Computed values

interstitial H in amorphous InGaZnO4 of low density (5.53 g/cm³) (168-atom sample no. 3) was studied in HISS + transition-state theory with r2SCAN prefactors (remark: a learned potential made the glass; the activation energy is too high, to judge by measurements), where its log10 of the defect's diffusivity in cm²/s (charge +1, at 100 °C) equals -20.4, its log10 of the defect's diffusivity in cm²/s (charge +1, at 200 °C) equals -16.6, its log10 of the defect's diffusivity in cm²/s (charge +1, at 300 °C) equals -14.2 and its log10 of the defect's diffusivity in cm²/s (charge +1, at 400 °C) equals -12.5.
Within DD-PBE0 + transition-state theory with r2SCAN prefactors, H interstitial in 1:1:1 (In:Ga:Mg) amorphous In-Ga-Mg oxide (model 4 (154 atoms/cell)) (remark: a learned potential made the glass; the activation energy is too high, to judge by measurements on In-Ga-Zn oxides) is found to have a log10 of the defect's diffusivity in cm²/s (at 100 °C, Fermi level at the conduction band minimum, with trapping at charge -1) of -25.3, a log10 of the defect's diffusivity in cm²/s (at 200 °C, Fermi level at the conduction band minimum, with trapping at charge -1) of -20.1, a log10 of the defect's diffusivity in cm²/s (at 300 °C, Fermi level at the conduction band minimum, with trapping at charge -1) of -16.6 and a log10 of the defect's diffusivity in cm²/s (at 400 °C, Fermi level at the conduction band minimum, with trapping at charge -1) of -14.2.
H interstitial in 3:1:2 (In:Si:Zn) amorphous In-Si-Zn oxide (model 1 (145 atoms/cell)) was studied in DD-PBE0 + transition-state theory with r2SCAN prefactors (remark: a learned potential made the glass; the activation energy is too high, to judge by measurements on In-Ga-Zn oxides), where its log10 of the defect's diffusivity in cm²/s (charge +1, at 100 °C) equals -18.8, its log10 of the defect's diffusivity in cm²/s (charge +1, at 200 °C) equals -15.1, its log10 of the defect's diffusivity in cm²/s (charge +1, at 300 °C) equals -12.7 and its log10 of the defect's diffusivity in cm²/s (charge +1, at 400 °C) equals -11.0.
interstitial H in non-crystalline In-Ga oxide of metal ratio In:Ga = 1:1 (sample-averaged value) was studied in r2SCAN + transition-state theory (remark: a learned potential made the glass; the activation energy is too high, to judge by measurements), where its log10 of the defect's diffusivity in cm²/s (at 100 °C, Fermi level at the conduction band minimum, with trapping at charge -1) equals -18.7, its log10 of the defect's diffusivity in cm²/s (at 200 °C, Fermi level at the conduction band minimum, with trapping at charge -1) equals -15.0, its log10 of the defect's diffusivity in cm²/s (at 300 °C, Fermi level at the conduction band minimum, with trapping at charge -1) equals -12.7 and its log10 of the defect's diffusivity in cm²/s (at 400 °C, Fermi level at the conduction band minimum, with trapping at charge -1) equals -11.0.
Within r2SCAN + transition-state theory, interstitial H in amorphous In-Al-Zn oxide (In:Al:Zn = 3:1:2) (mean over samples) (remark: a learned potential made the glass; the activation energy is too high, to judge by measurements on In-Ga-Zn oxides) is found to have a log10 of the defect's diffusivity in cm²/s (at 100 °C, Fermi level at the conduction band minimum, with trapping at charge -1) of -18.5, a log10 of the defect's diffusivity in cm²/s (at 200 °C, Fermi level at the conduction band minimum, with trapping at charge -1) of -15.0, a log10 of the defect's diffusivity in cm²/s (at 300 °C, Fermi level at the conduction band minimum, with trapping at charge -1) of -12.6 and a log10 of the defect's diffusivity in cm²/s (at 400 °C, Fermi level at the conduction band minimum, with trapping at charge -1) of -11.0.
an O vacancy in amorphous In2O3 (180-atom sample no. 3) was studied in HSE06 (relaxed in HSE06) + transition-state theory with r2SCAN prefactors (remark: a learned potential made the glass; not checked against measurements), where its log10 of the defect's diffusivity in cm²/s (charge +2, at 100 °C) equals -17.2.
oxygen vacancy (V_O) in amorphous indium zinc oxide with In:Zn = 1:1 (model 4 (162 atoms/cell)) was studied in HISS + transition-state theory with r2SCAN prefactors (remark: a learned potential made the glass; not checked against measurements), where its log10 of the defect's diffusivity in cm²/s (at 200 °C, Fermi level at the conduction band minimum, with trapping at charge 0) equals -18.6 and its log10 of the defect's diffusivity in cm²/s (at 300 °C, Fermi level at the conduction band minimum, with trapping at charge 0) equals -15.6.
Within HSE06 (relaxed in HSE06) + transition-state theory with r2SCAN prefactors, oxygen vacancy (V_O) in amorphous indium gallium oxide with In:Ga = 3:1 (model 3 (180 atoms/cell)) (remark: a learned potential made the glass; not checked against measurements) is found to have a log10 of the defect's diffusivity in cm²/s (at 100 °C, Fermi level at the conduction band minimum, with trapping at charge 0) of -18.4.
Within HSE06 (relaxed in HSE06) + transition-state theory with r2SCAN prefactors, interstitial H in amorphous In-Ga-Zn oxide (In:Ga:Zn = 2:1:1) (171-atom sample no. 6) (remark: a learned potential made the glass; the activation energy is too high, to judge by measurements) is found to have a log10 of the defect's diffusivity in cm²/s (charge +1, at 100 °C) of -17.0, a log10 of the defect's diffusivity in cm²/s (charge +1, at 200 °C) of -13.7, a log10 of the defect's diffusivity in cm²/s (charge +1, at 300 °C) of -11.7 and a log10 of the defect's diffusivity in cm²/s (charge +1, at 400 °C) of -10.2.